1. IrMoO5 (space group Amm2, No. 38), (010) surface plane, 7.9 Å film: PBE work function 5.2 eV
2. marcasite FeTe2 (space group Pnnm), (001) surface, 7.8 Å film: r2SCAN (remark: doubtful) electron affinity 4.8 eV
3. ordered Cd0.5Zn0.5Se (space group R3m, No. 160), (11-20) surface plane, 8.4 Å film: HSE06@PBE ionization potential 6.4 eV
4. HfNCl (space group Pmmn): PBE0@PBE calculated band gap 4.0 eV [lab value: HfNCl (β, R-3m): band gap = 3.5 eV (indirect, approximate)]
5. TiGeO4 (space group Cmmm, No. 65), (010) surface plane, 6.5 Å film: LAK electron affinity 5.9 eV
6. CoTc3 (space group Pm-3m, No. 221): WC calculated band gap 0.0 eV
7. ordered Ba0.25Sr0.75Pb (space group Cm, No. 8): r2SCAN (remark: doubtful: it includes the strain energy of another functional's geometry) formation energy -0.7 eV/atom
8. ordered In0.75Ga0.25Se (space group Cm, No. 8), two-dimensional (2D) nanosheet, 2 layers: HSE06@PBE calculated smallest direct gap 1.694 eV